{"formula": "OH-terminated amorphous SiO₂ (4.1 OH nm⁻²)", "case": "etch step (*O)SiCl3 + HCl(g) → *OH + SiCl4(g) (HCl breaking the last Si-O back bond; once the site has reacted with 2 HCl), at the Si that starts bonded to O at 1.61, Cl at 2.01, Cl at 2.03 and Cl at 2.04 Å, whose 1.61 Å bond breaks, 1.45 nm² cell", "xc": "r2SCAN+rVV10", "remark": "one patch of a glass that a learned potential made; one site of one small amorphous model; the surface is metastable, as it has a lower form", "r(O–H) (newly formed bond, product) [angstrom]": 0.98}
{"formula": "amorphous In-Ga-Zn oxide (In:Ga:Zn = 2:1:3)", "case": "O atom (neighbours Ga at 1.95 Å (which has 5 O), Zn at 2.11 Å (3 O), In at 2.34 Å (5 O), In at 2.36 Å (6 O), In at 2.46 Å (5 O); 2.1 Å from the defect) at an O vacancy (charge 0; the missing O was bonded to 2 In and 1 Zn; nearest metals Zn at 1.3 Å, In at 2.1 Å, In at 2.2 Å, Ga at 2.9 Å and Ga at 3.0 Å)", "xc": "DFT-r2SCAN", "remark": "not checked against measurements; a learned potential made the glass; with the core hole its sign may differ", "O 1s binding energy shift in the initial-state approximation, relative to the O mean in the pristine film [eV]": 0.45, "defect-induced initial-state shift in the O 1s binding energy of the same atom [eV]": 0.55}
{"formula": "transition state for B penetration into the Nb(110) surface", "case": "1.6 B atoms/nm², between its most stable site on the surface and that up to 2.15 Å deep", "xc": "rev-vdW-DF2", "largest atomic displacement in the host lattice [angstrom]": 0.45, "deformation energy E_def of the host lattice [eV]": 1.13}
{"formula": "hydroxylated (1̄11) surface of monoclinic HfO₂ (2.3 terminal OH/nm², 2.3 bridging OH/nm², 2.3 H₂O/nm²)", "case": "N atom (in C12H33HfN4; bonded to 2 C and Hf; one of 2 alike) of reacted Hf(NEtMe)4 (turned into C12H33HfN4 (with H from the slab, on Hf and O)), coverage 0.76 per nm²", "xc": "r2SCAN ΔSCF on r2SCAN+rVV10 geometries", "remark": "not checked against measurements; other products may be lower", "E_B(N 1s) − E_B(N 1s of N bonded to 2 C and one Hf in gaseous TEMAH) [eV]": -0.44, "initial-state term ΔE_init of the N 1s binding-energy shift from N with 2 C and one Hf as nearest neighbours in Hf(NEtMe)4 vapour [eV]": 0.40, "final-state contribution to the N 1s core-level shift relative to N bonded to 2 C and Hf in gas-phase Hf(NEtMe)4 [eV]": -0.84}
{"formula": "O diffusion along the Σ9 (221)[1-10] symmetric tilt grain boundary in fcc Ag", "xc": "DFT-PBEsol", "remark": "the same calculation in r2SCAN missed its lab check", "energy of substitutional O above the most favourable O configuration there [eV]": 0.42, "energy of the O interstitial relative to the lowest-energy O configuration there [eV]": 0.00}
{"formula": "H-terminated Si₀.₅Ge₀.₅(100)-(2×1) with one H per dimer atom", "case": "etch step (*Ge)(*GeH)(*Si)SiH → the surface without it + SiH2(g) (SiH2 leaving, with its neighbour's H), at the Si that starts bonded to H at 1.49, Si at 2.36, Ge at 2.40 and Ge at 2.45 Å, whose 2.40 Å bond breaks, whose 2.36 Å bond breaks, whose 2.45 Å bond breaks, 1.22 nm² cell", "xc": "HSE06-D3(BJ)//r2SCAN+rVV10", "remark": "its k-points omit Γ, so the gap may be too wide; one random arrangement of the alloy; the saddle covers only part of the step", "theoretical HOMO–LUMO gap of the thin slab at the transition state, including surface states [eV]": 2.06}
{"formula": "a-GaZnO (Ga:Zn = 1:5)", "case": "Zn atom (bonded to 4 O at 1.93 to 2.12 Å) (the lower in coupling of 2 such), defect-free, quenched sample 5", "xc": "LAK on r2SCAN geometries", "remark": "such values missed their lab check; a learned potential made the glass", "⁶⁷Zn NMR quadrupolar coupling parameter C_Q [MHz]": -21.9}
{"formula": "Al_Cd-doped wurtzite CdSe (P63mc, 2.78% of Cd sites, 4.9×10²⁰ cm⁻³)", "case": "periodic array of neutral dopants, at the undoped r2SCAN+rVV10 lattice, no spin-orbit coupling", "xc": "HSE06 on r2SCAN geometries", "remark": "not checked against measurements", "E_F − E_CBM [eV]": 1.111}
{"formula": "rutile TiO₂", "sg": "P4₂/mnm", "case": "Rh-on-Ti substitution, net spin 1 μB at charge 0 and 0 μB at charge -1", "xc": "DFT-r2SCAN", "remark": "depends on the cell's size; such values missed their lab check", "free-to-bound emission linewidth at 0 K (electron capture in charge state 0) [eV]": 0.46}
{"formula": "the aqueous equilibrium [TiO(C2H4O2)(H2O)4]²⁺ + C2H4O2 ⇌ [TiO(C2H4O2)2(H2O)3]²⁺ + H2O", "case": "ligand, in any protonation state: acetate", "xc": "ωB97M-V/SMD//B3LYP-D4 with 12 explicit outer waters plus a DLPNO-CCSD(T) correction found without them", "remark": "not checked against measurements, and ωB97M-V/SMD's mean absolute error on binding constants is 2.5 log units", "decimal logarithm of the equilibrium constant K at 25 °C": -3.0}
{"formula": "alpha-Al₂O₃", "case": "Pt-on-Al substitution, net spin 2 μB at charge -1 and 1 μB at charge -2", "xc": "DFT-HSE06", "remark": "one charge is never the lowest (negative U); such values missed their lab check", "energy released on relaxing charge state -1 from the equilibrium geometry of charge state -2 to its own [eV]": 2.42, "HR factor, q = -1, starting at the q = -2 geometry": 100, "accepting-mode phonon energy ħΩ for charge state -1, along the -1/-2 configuration coordinate [meV]": 20, "energy released on relaxing charge state -2 from the equilibrium geometry of charge state -1 to its own [eV]": 1.77, "HR factor, q = -2, starting at the q = -1 geometry": 99, "accepting-mode phonon energy ħΩ for charge state -2, along the -1/-2 configuration coordinate [meV]": 14}
{"formula": "titanium cluster (n = 3) on a bare NiAl(110) substrate", "case": "lowest form found, unreacted with the surface", "xc": "r2SCAN+rVV10", "remark": "this method missed its lab check", "E_b = [n E_adatom/slab − E_cluster/slab − (n − 1) E_slab]/n [eV]": 0.19, "detachment energy of one atom to an isolated adatom [eV]": 0.60, "per-atom energy with the bulk metal as zero [eV]": 0.79, "E_b = (E_slab + n E_atom − E_cluster/slab)/n [eV]": 4.09}
{"formula": "ZrB₂", "sg": "P6/mmm", "case": "Fe interstitial", "xc": "optB86b-vdW on r2SCAN geometries", "remark": "not checked against measurements; may not be converged with the cell's size; it pushes an atom of B off its site", "Fe defect formation energy (reference: elemental bulk Fe) [eV]": 6.96}
{"formula": "the aqueous cleavage of the Ge-Si bond of GeH2F-SiH3 (a cluster model of SiGe) by HF2⁻", "case": "3 further explicit waters, etchant at 1 mol/L, associative path", "xc": "PBE0-D3(BJ)/SMD//B3LYP-D4", "remark": "this method missed its lab check; rough, as its top isn't a saddle; ωB97M-V's barriers for Ge and SiGe are far above those from measured etch rates", "activation free energy at 25 °C (largest rise from the reactants or any earlier minimum) [kJ/mol]": 152.9, "log10 of the Eyring rate constant per bond (s⁻¹) at 25 °C and 1 M etchant": -14.0}
{"formula": "V₂N", "sg": "P3̄1m", "case": "K diffusion by exchange with a vacancy, on V's site, paired with a vacancy of V", "xc": "PBEsol on r2SCAN geometries", "remark": "not checked against measurements; activation energies built on it missed their lab check", "activation energy for migration within the (001) plane [eV]": 4.66, "upper-bound activation energy for migration in three dimensions [eV]": 4.75, "highest saddle-point energy for solute jumps, relative to the most stable solute–vacancy pair [eV]": 4.55}
{"formula": "beta-Si₃N₄", "case": "Si–Mg complex (Si_{N}–Mg_{Si}), charge -1, C1 symmetry, local vibrational mode: the 4th highest of 6, mostly of atoms other than the defect's Mg, in a phonon gap", "xc": "DFT-r2SCAN", "remark": "its lab check passed, but had no case like this; the structure may be metastable in r2SCAN", "²⁴Mg → ²⁶Mg isotope shift of the harmonic frequency (defect Mg atom substituted) [cm^-1]": -1.2, "isotopic shift in harmonic frequency on replacing ¹⁴N with ¹⁵N at a site 1.92 Å from the defect's Mg [cm^-1]": -12.0}